Simulation summary

At the SevenNet-0 (machine-learned potential) level, orthorhombic Al<sub>4</sub>Sb<sub>3</sub>P [Amm2, no. 38] (Ima2 atomic arrangement) shows a formation energy of -0.2 eV/atom.
According to PBEsol, tetragonal NaSr<sub>2</sub>SiI [P4mm, no. 99] has a formation energy of -0.6 eV/atom.
According to PBE, tetragonal Sc<sub>5</sub>FeSb<sub>9</sub> [P4/n, no. 85] has a formation energy of -0.5 eV/atom.
At the SevenNet-l3i5 (machine-learned potential) level, tetragonal GeGa<sub>2</sub>Te<sub>4</sub> [I-4m2, no. 119] shows a formation energy of -0.1 eV/atom.
At the PBEsol level, trigonal TiMo<sub>2</sub>NbCo<sub>8</sub> [P3m1, no. 156] shows a formation energy of -0.1 eV/atom.
According to PET-OMat-S (machine-learned potential), orthorhombic Sc<sub>3</sub>B<sub>5</sub>N<sub>8</sub> [Pmm2, no. 25] (remark: doubtful: it includes the strain energy of another functional's geometry) has a formation energy of -0.7 eV/atom.
At the LAK level, rhombohedral YSc<sub>4</sub>N<sub>5</sub> [R-3m, no. 166] (remark: doubtful: it includes the strain energy of another functional's geometry) shows a formation energy of -2.0 eV/atom.
At the WC level, monoclinic MgZnO<sub>2</sub> [Cm, no. 8] (Cm configuration, 44% heteroatomic pairs) shows a formation energy of -2.1 eV/atom.